At the HSE06 level, the (001) surface of Co2Ag2Cu (C2/m) (16.6 Å film) shows a computed energy gap of 0.00 eV.
According to HSE06, Nb₃W₄Mo₄ (C2/m) has a computed energy gap of 0.00 eV.
According to HSE06, a (100)-oriented Ni₂Ge₃O₈ surface (C2/m) (14.1 Å film) has a computed energy gap of 4.03 eV.
At the HSE12s+SOC level, a (100)-oriented La₂Ni₂Zn surface (Immm) (6.5 Å film) shows a computed energy gap of 0.00 eV.
At the PBEsol level, a (100)-oriented LaFeCN surface (P4/nmm) (7.2 Å film) shows a computed energy gap of 0.00 eV.
According to HSE06, a sheet of Ta2WMoO11 (R3m) (2 layers) has a computed energy gap of 4.17 eV.
At the PBEsol level, a (100)-oriented ZnO surface (I4/m) (8.2 Å film) shows a computed energy gap of 1.44 eV. When bulk ZnO (hexagonal, P63mc) is measured, the band gap is 3.3 eV.
At the HSE12s level, a (101̄0)-oriented Al₅Si surface (P6̄2m) (12.7 Å film) shows a computed energy gap of 0.00 eV.
According to HSE06, a (101) thin film of TaRu₃Ge₂ (about 11 Å thick (on the ordered crystal's own axes), with Pd for the outermost Ru) has a computed energy gap of 0.00 eV.
According to HSE06, SrPdNiZn (R3m) has a computed energy gap of 0.00 eV.
According to HSE06, Lu₂SiGeO₇ (Cm) has a computed energy gap of 6.14 eV.
According to HSE06, Cu₂GeSSe₂ (Cmc2₁) has a computed energy gap of 1.12 eV.
At the r²SCAN level, AgCu₄ (P4/nmm) (remark: doubtful: it relaxed to a cell whose proportions differ from the given one's by over 8%) shows a computed energy gap of 0.00 eV.
At the HISS level, MnFe₇ (I4/mmm) shows a computed energy gap of 0.00 eV.
According to r²SCAN, Cs2In2As2O (C2/m) has a computed energy gap of 1.38 eV.
At the WC level, a (100)-oriented MgTe surface (P4₂/mnm) (7.8 Å film) shows a computed energy gap of 2.75 eV. In experiments on bulk MgTe (phase not stated), the band gap is 3.5 eV (approximate value).